Calculated properties

A neutral silicon vacancy (VSi) (9-fold site) in HfReSi (P31m) (27-atom simulation cell) was studied in optB88-vdW, where its density of states within about 0.4 eV of the Fermi level equals 0.451 states/eV per atom. Within GGA-PBE, substitutional sodium on the hafnium site (NaHf) in HfZr2N3 (Pmmn) (1 out of 4) is found to have a density of states within about 0.4 eV of the Fermi level of 0.269 states/eV per atom. Within GGA-PBE, TaVMo8Ge3Si3 (C2) is found to have a density of states within about 0.4 eV of the Fermi level of 0.681 states/eV per atom and an energy of mixing from V2Mo8Ge3Si3 and Ta2Mo8Ge3Si3 in the C2 structure of -4.280 meV/atom. Substitutional boron on the carbon site (BC) (site 2 of 6) in NbW2Mo3C6 (P3m1) (doped with 16.7% boron) was studied in LDA, where its density of states within about 0.4 eV of the Fermi level equals 0.373 states/eV per atom. Within optB88-vdW, PtPBr (P3m1) is found to have a density of states within about 0.4 eV of the Fermi level of 0.128 states/eV per atom. Al substituting for Si (10-fold site) in CoNiSi4 (R-3m) (1 in 16) was studied in RPBE, where its density of states within about 0.4 eV of the Fermi level equals 0.237 states/eV per atom. Within GGA-PBEsol, substitutional titanium on the hafnium site (TiHf) in a sheet of HfPtSe2Te2 (1 out of 6) (remark: doubtful) is found to have a density of states within about 0.4 eV of the Fermi level of 0.264 states/eV per atom. Substitutional tin on the antimony site (SnSb) in aurostibite (AuSb2) (doped with 6.25% tin) was studied in GGA-PBEsol, where its density of states within about 0.4 eV of the Fermi level equals 0.401 states/eV per atom.